When amorphous As46Se29S20Te5 is calculated with r2SCAN+rVV10 (remark: a learned potential made the glass), the density (d) is 4.128 g/cc, the modulus of elasticity is 16.2 GPa, the mean coordination is 2.46, the average bond length d_avg is 2.408 angstrom and the ΔEf is -0.0182 eV atom⁻¹. When amorphous Al82Si18 oxynitride with 25% N is calculated with r2SCAN+rVV10 (remark: a learned potential made the glass), the density (d) is 3.081 g/cc, the modulus of elasticity is 176 GPa, the average cation coordination number is 4.33, the average bond length d_avg is 1.808 angstrom and the ΔEf is -2.65 eV atom⁻¹. When a-Al0.55Si0.36La0.09O0.88N0.54 is calculated with a learned potential, the mass per unit volume is 3.345 g/cc, the total atom concentration is 82.38 atoms/nm³ and the average cation coordination number is 4.446. When a-Si0.64B0.28Ba0.08O0.98N0.53 is calculated with r2SCAN+rVV10 (remark: a learned potential made the glass), the density (d) is 2.749 g/cc, the modulus of elasticity is 86.0 GPa, the average cation coordination number is 4.00, the average bond length d_avg is 1.817 angstrom and the ΔEf is -2.17 eV atom⁻¹. When a-Se57As21In17Ag5 is calculated with r2SCAN+rVV10 (remark: a learned potential made the glass), the density (d) is 5.144 g/cc, the modulus of elasticity is 24.1 GPa, the mean coordination is 3.13, the average bond length d_avg is 2.585 angstrom and the ΔEf is -0.247 eV atom⁻¹. When amorphous Sb36Ge28Se36 is calculated with r2SCAN+rVV10 (remark: a learned potential made the glass), the density (d) is 5.304 g/cc, the modulus of elasticity is 29.9 GPa, the mean coordination is 2.99, the average bond length d_avg is 2.628 angstrom and the ΔEf is -0.0354 eV atom⁻¹. When a-SiO2-B2O3-GeO2-MgO (molar ratio 60.5:16.3:11.6:11.6) is calculated with r2SCAN+rVV10 (remark: a learned potential made the glass), the density (d) is 2.327 g/cc, the modulus of elasticity is 50.6 GPa, the average cation coordination number is 3.79, the average bond length d_avg is 1.628 angstrom and the ΔEf is -2.70 eV atom⁻¹. We ran a learned potential on a-Se67Ge25Si8 and found that its mass per unit volume is 3.750 g/cc, its total atom concentration is 30.81 atoms/nm³ and its mean coordination number ⟨r⟩ is 2.661. When a-Al2O3-MgO-K2O (molar ratio 60.2:30.5:9.3) is calculated with r2SCAN+rVV10 (remark: a learned potential made the glass), the density (d) is 2.890 g/cc, the modulus of elasticity is 113 GPa, the average cation coordination number is 4.85, the average bond length d_avg is 2.044 angstrom and the ΔEf is -3.09 eV atom⁻¹. When amorphous Ti53Ta47 oxide is calculated with r2SCAN+rVV10 (remark: a learned potential made the glass), the density (d) is 5.881 g/cc, the modulus of elasticity is 106 GPa, the average cation coordination number is 5.60, the average bond length d_avg is 1.948 angstrom and the ΔEf is -3.15 eV atom⁻¹. When amorphous Ta57Al43 oxide is calculated with r2SCAN+rVV10 (remark: a learned potential made the glass), the density (d) is 6.193 g/cc, the modulus of elasticity is 104 GPa, the average cation coordination number is 5.17, the average bond length d_avg is 1.902 angstrom and the ΔEf is -3.08 eV atom⁻¹. We ran r²SCAN on amorphous Fe51B25Co16Zr8 (remark: a learned potential made the glass) and found that its density (d) is 7.295 g/cc, its mean coordination is 11.9, its average bond length d_avg is 2.483 angstrom and its ΔEf is -0.0629 eV atom⁻¹.